## TiGaSi (010) (space group Cmcm, #63)
PET-MAD, on structures that it relaxed and DFT didn't results
remark: on the Ti side of (010), C next to Si and Ti, O to Ti
barrier to splitting adsorbed CO by a learned potential, which relaxed the structures: 1.42 eV
transition-state energy for splitting CO by a learned potential, which relaxed the structures: -0.44 eV
energy of CO's fragments side by side by a learned potential, which relaxed the structures: -2.61 eV

## Cu₃TiS₄ (space group P4̄3m, #215)
DFT (r2SCAN) results
shear modulus: 16 GPa
Young's modulus: 43 GPa

## chalcopyrite LiGaTe₂ (110) (space group I4̄2d, #122)
band alignment in G0W0 (on r²SCAN's bands) results
remark: about 0.3 eV less on a face of like energy
ionisation energy by G0W0: 6.52 eV
electron affinity by G0W0 at the most stable face: 3.57 eV

## TiSnO4 (space group P-421m), (100) surface
r²SCAN+U results
surface energy: 1.19 J/m²